Computed values

Calculations on LaMn₂ (space group Fd3̄m) (using the LaAl₂ cell parameters) with r²SCAN+rVV10 yield an average DOS within approximately ±0.2 eV of the Fermi level of 1.323 states/eV per atom, a spin polarization ratio near the Fermi energy of -39.14 % and a largest on-site spin moment of 3.878 μ_B.
Calculations on RhV (space group P4/mmm) with WC yield an average DOS within approximately ±0.2 eV of the Fermi level of 1.084 states/eV per atom and a Fermi-surface average of v_F of 4.414 10⁵ m/s.
Calculations on Nb5Mo (space group P4/mmm) (+5.4% shear strain between [001] and [110]) with AM05 yield an average DOS within approximately ±0.2 eV of the Fermi level of 1.186 states/eV per atom.
With HSE12s, we obtain for HfRh₅ (space group Cmmm) ((001) plane strained biaxially by -0.5%) an average DOS within approximately ±0.2 eV of the Fermi level of 0.677 states/eV per atom, a strain-induced change in total energy of 0.921 meV per atom and an average in-plane normal stress (+ tensile, − compressive) of -2.108 GPa.
Calculations on IrPdPt₂Si₄ (space group Pm) (uniaxial [001] strain of -2.4%, laterally clamped) with DFT (PBEsol) yield an average DOS within approximately ±0.2 eV of the Fermi level of 0.226 states/eV per atom, a strain-induced change in total energy of 8.937 meV per atom and a uniaxial stress (tension positive) of -8.316 GPa.
With WC, we obtain for Cu₂WZn (space group P4/mmm) an average DOS within approximately ±0.2 eV of the Fermi level of 0.372 states/eV per atom.
With HSE06 hybrid DFT, we obtain for C₂Ge₂TiW₃ (space group P3m1) an average DOS within approximately ±0.2 eV of the Fermi level of 0.308 states/eV per atom, a G_VRH of 103.4 GPa, a VRH-averaged elastic modulus E of 270.6 GPa, an elastic constant C11 of 332.6 GPa, an elastic constant C12 of 174.9 GPa and an elastic constant C13 of 193.7 GPa.
Calculations on Cr₂Fe (space group Fmmm) with DFT (PBEsol) yield an average DOS within approximately ±0.2 eV of the Fermi level of 0.860 states/eV per atom, a Fermi-surface average of v_F of 3.767 10⁵ m/s, a spin polarization ratio near the Fermi energy of 11.11 % and a largest on-site spin moment of 1.914 μ_B.
With HSE06 hybrid DFT, we obtain for HfPdNiAl (space group F-43m) an average DOS within approximately ±0.2 eV of the Fermi level of 0.505 states/eV per atom and a Fermi-surface average of v_F of 5.103 10⁵ m/s.
Calculations on CuRu₃W (space group Cm) with vdW-DF3-opt1 yield an average DOS within approximately ±0.2 eV of the Fermi level of 0.797 states/eV per atom.
With r2SCAN meta-GGA, we obtain for eta-AuSn4 (space group Ccce) (+3% shear strain between [010] and [001]) an average DOS within approximately ±0.2 eV of the Fermi level of 0.409 states/eV per atom and a shear component of the stress tensor of 0.302 GPa.
With r2SCAN meta-GGA, we obtain for CuRh₈ (space group I4/mmm) (under 8 GPa) an average DOS within approximately ±0.2 eV of the Fermi level of 1.574 states/eV per atom.
Calculations on Al₂PtRh (space group P4/mmm) with DFT-LDA yield an average DOS within approximately ±0.2 eV of the Fermi level of 0.265 states/eV per atom and a Fermi-surface average of v_F of 8.236 10⁵ m/s.
Calculations on ReSTe (space group P-6m2) with r²SCAN+rVV10 yield an average DOS within approximately ±0.2 eV of the Fermi level of 0.806 states/eV per atom.
Calculations on UCo5Si3 (space group P4/mmm) (+2.25% biaxial strain in the (001) plane) with AM05 yield an average DOS within approximately ±0.2 eV of the Fermi level of 1.631 states/eV per atom, a spin polarization ratio near the Fermi energy of 27.81 % and a largest on-site spin moment of 1.269 μ_B.
With MS-PBEl, we obtain for nickel (space group Pm3̄n) an average DOS within approximately ±0.2 eV of the Fermi level of 1.263 states/eV per atom, a spin polarization ratio near the Fermi energy of -76.81 % and a largest on-site spin moment of 0.748 μ_B. In experiments on Ni (fcc, Fm-3m), the ordered moment is 0.6 μB (for Ni, 0 K, neutron diffraction).